First-principles data

DFT-HSE06 predicts that Mn incorporated on the Al sublattice (Mn_{Al}) in alpha-Al2O3 (R-3c, rhombohedral) (charge 0, spin 2, about C1 symmetry, nucleus: O with 3 Al at 1.83 to 1.94 Å and 1 Mn at 1.96 Å, 1.96 Å from the atom with the most spin) has a Fermi contact hyperfine coupling a_iso of ¹⁷O of -8.86 MHz, an anisotropic ¹⁷O hyperfine coupling constant b (A∥ = a + 2b) of -1.04 MHz, a nuclear quadrupole coupling constant of ¹⁷O of 2.24 MHz, a η_EFG of 0.41, an integrated spin magnetization in the atom's Voronoi volume of 0.065 electrons and a site-projected net spin of s character (PAW sphere) of 0.004 electrons.
HSE06+D3(BJ) gives S on O's site near the interface of amorphous HfO2 on monolayer MoS2 (5.5 Å into the amorphous HfO2 from interface 2, at a site bonded to 3 Hf) (remark: one site in one model; one charge is only metastable; not converged with the cell's size; its depth differs with its charge; this method missed its lab check) a trap level Et(+2/+1) measured from EV of the MoS2 monolayer of 2.42 eV, a thermodynamic (+2/+1) charge-state transition level below the CB minimum of single-layer MoS2 of -0.30 eV, an Et − Ev (+2/+1), a-HfO2 of 3.29 eV and a trap level (+2/+1) below EC of a-HfO2 of 2.26 eV.
r²SCAN+rVV10 gives a short-circuited Ru(0001)/Hf0.5Zr0.5O2(111)/Ru(0001) capacitor with a polar Pca2_1 film (6 cation planes thick, ordered alloy, hcp Ru strained to fit the film, abrupt single-domain model, polarization counted from cubic fluorite, with Zn in place of all the outermost cations and 1 O removed for each outermost cation at its top interface, polarized away from the top interface, at the interface that the polarization points away from) (remark: not checked against measurements; the film reconstructed here) a distance between the film's outermost cation plane and the first electrode plane of 2.37 angstrom, an intralayer buckling of the electrode's 1st layer of 0.12 angstrom and a Bader charge per unit area of the electrode half nearer the interface of 1.39 e/nm².
r²SCAN ΔSCF predicts that B on Be's site next to a vacancy of Be in wurtzite BeO (P63mc) (charge -1, atom: O with 1 B at 1.42 Å and 2 Be at 1.62 Å, 1.4 Å from the defect) (remark: such values missed their lab check) has an O 1s core-level shift relative to the perfect crystal of -0.67 eV, an initial-state contribution to the O 1s core-level shift relative to the perfect crystal of -0.82 eV and a final-state relaxation contribution to the O 1s BE shift from the perfect-lattice value of 0.15 eV.
rev-vdW-DF2//r²SCAN+rVV10 predicts that the reaction PH2* → PH* + H* (decomposition of an adsorbed fragment; the group's H moves to a surface Al atom that is two bonds from its site, and its P atom bonds to a surface As atom that is three or more bonds from its site) at two bonded surface atoms (Al-PH2 and As-H) on (110)-oriented AlAs surface, otherwise free of adsorbates (1.36 nm² cell) (remark: not checked against measurements) has a ΔE of 0.60 eV and a reaction energy (to the product, at the best site found) of 0.36 eV.
TASK on r²SCAN geometries predicts that I:CdS in the wurtzite (P6₃mc) phase at [I] = 1.2×10²¹ cm⁻³ (6.25% of the S sites) (periodic array of neutral dopants, at the undoped r2SCAN+rVV10 lattice, no spin-orbit coupling) (remark: not checked against measurements) has a cell volume times rms matrix element of the dopant potential between conduction states separated by 0.47 Å⁻¹ and lying 0.85 eV from the band edge of 88 eV Å³.
PBE0-D3(BJ)/SMD//B3LYP-D4 gives Si-N bond scission by aqueous HF in Si(OH)3-NH2 (a model cluster for Si3N4) (2 further explicit waters, etchant at 1 mol/L, associative path) (remark: this method missed its lab check) a ΔG of the reactant complex vs. separated reactants (25 °C) of -4.8 kJ mol⁻¹, a G(TS1) − G(separated reactants) for Si–F formation at 25 °C of 17.9 kJ mol⁻¹, a free energy of the adduct intermediate relative to the isolated reactants at 25 °C of -43.0 kJ mol⁻¹, a ΔG(isolated reactants → transition state 2) for cleavage of the Si–N bond at 25 °C of -19.2 kJ mol⁻¹ and a Gibbs free energy change from the separated reactants to the product complex at 25 °C of -55.6 kJ mol⁻¹.
r²SCAN+rVV10 on r²SCAN geometries predicts that cleavage through a sheet of Os on Rh sites in the (111) plane of Rh (Fm-3m) (4.0 Os per nm² or 1 per 4 primitive cells of the plane, neutral cell, cut between atomic planes 2.19 Å apart) (remark: not checked against measurements; r2SCAN probably overstates the clean faces' magnetism) has a relaxed work of separation W_sep (both surfaces combined) of 5.57 J/m².
optB88-vdW//rev-vdW-DF2 predicts that Al(CH3)2Cp adsorbed on Al-terminated NiAl(100) (remark: the same calculation in rev-vdW-DF2 missed its lab check; an adsorbate's ring lies on the surface, and has nearly left its metal) has a formation energy (against Al(CH3)2Cp(g)) of -2.79 eV and a formation energy relative to Al(s), CH4(g) and H2(g) of 4.06 eV.
LDA on r²SCAN+rVV10 geometries predicts that a freestanding ZrO2 membrane with (110) faces and 6 cation layers, derived from the tetragonal P42/nmc polymorph (indexed on a 3.6 × 3.6 × 5.2 Å cell, with 1 × (O replaced by 2 F) on each face per 26 Å² cell) (remark: not checked against measurements; the bare film is only metastable; it may have no barrier to the lower form; only metastable) has a reaction energy ΔEr of the pristine film with HF, releasing H2O, per O replaced by 2 F (negative if favourable) of -2.866 eV.
all-electron r²SCAN ΔSCF on r²SCAN+rVV10 geometries gives a C atom (bonded to 3 H and Cd; one of 2 alike) of gaseous dimethylcadmium (CdMe2) (isolated molecule) (remark: its lab check passed, but lacked some of these elements) a XPS chemical shift of C 1s vs. C bonded to 4 H in CH4(g) of -1.51 eV.
r²SCAN on HSE06 geometries predicts that technetium replacing hafnium in monoclinic hafnium(IV) oxide (P21/c) (charge +1, spin 1, about C1 symmetry, nucleus: Tc with 7 O at 1.93 to 2.15 Å, part of the defect and with the most spin) (remark: not checked against measurements) has a ⁹⁹Tc quadrupole coupling χ = eQV_zz/h of -25.4 MHz.
r²SCAN+rVV10 with PBEsol's Born charges and ε∞ predicts that V-doped rutile TiO2 (4 V on Ti sites and 1 Ti vacancy per 12 formula units) (lowest arrangement found, stress-free, space group P1, the ideal rutile cell's axes a ≤ b, single domain at 0 K and fixed strain) (remark: this method missed its lab check; another form of the cell is lower in this method; the cell is polar, so this may be a frozen ferroelectric's response; undoped rutile TiO2 comes out much too soft) has an orientationally averaged static dielectric constant of 135, a static εr (E ∥ a) of 129, a b-axis static k value of 148 and a static relative permittivity along the c axis of 128.
DFT-HSE06 predicts that a Ga dangling bond (backed by three N) with added O near the interface of SiO2 on the polar faces of Al0.25Ga0.75N (0.6 Å into the Al0.25Ga0.75N from interface 1, the metal face, (0001), of Al0.25Ga0.75N against SiO2) (remark: one site in one model; the site was built around H, so may be tight; a lower structure may be missing; the passivant also bonds to other atoms; not checked against measurements) has a passivation reaction energy Er (products minus reactants) using O2 molecules as the reference, with the Fermi level halfway between the Al0.25Ga0.75N band edges of -0.94 eV and a passivation reaction energy (negative if exothermic) from H2O, releasing H2 (Fermi level at mid-gap of Al0.25Ga0.75N) of 1.68 eV.
TASK gives interstitial H near the interface of amorphous HfO2 on amorphous SiO2 (3.4 Å into the amorphous SiO2 from interface 1, bonded to 1 O at charge +1, bonded to 1 Si at charge -1) (remark: one site in one model; shallow levels aren't counted) an equilibrium charge state for EF = E_VBM of a-HfO2 of 1 e and a stable charge state at the CBM of amorphous HfO2 of -1 e.
HSE06 on r²SCAN geometries gives an O atom (bonded to 4 In; 2.84 Å from the defect) at an O vacancy with one H 3.1 Å away (charge -1; as H on metal; the missing O was bonded to 4 In; the metals nearest to the vacant site are In at 1.7 Å, In at 1.9 Å, In at 2.2 Å, In at 3.1 Å and In at 3.7 Å) in amorphous In-Ga-Zn oxide (In:Ga:Zn = 10:1:1) (remark: such values missed their lab check; a learned potential made the glass; it may ionize in a larger cell; metals trap two of the electrons, and in HSE06 such forms are almost never as stable as charge +1) an electric quadrupole coupling constant C_Q of the O-17 nucleus of -1.48 MHz.